Computed values

Calculations on (ethylcyclopentadienyl)(pyrrolyl)ruthenium adsorbed on methylated amorphous SiO2 (a model of SiOCH), with 2.8 Si-CH3 and 1.4 OH per nm² (1.45 nm² cell) with HSE06-D3(BJ)//r2SCAN+rVV10 (remark: not checked against measurements; one patch of a glass that a learned potential made; the slab may have a lower form) yield a molecular adsorption energy, E(surface + molecule) − E(surface) − E(molecule) of -1.19 eV.